Computed values

HSE06 gives a V_O–N pair near the monoclinic HfO$_2$(001)/amorphous SiO$_2$ heterointerface (5.9 Å into the monoclinic HfO2 from interface 1) (remark: one site in one model; this method missed its lab check) a +4/+3 transition energy with respect to the valence-band top of monoclinic HfO$_2$ of 1.01 eV, a +3/+2 transition energy with respect to the valence-band top of monoclinic HfO$_2$ of 1.17 eV, a +2/+1 transition energy with respect to the valence-band top of monoclinic HfO$_2$ of 1.53 eV and a +1/-1 transition energy with respect to the valence-band top of monoclinic HfO$_2$ of 2.10 eV.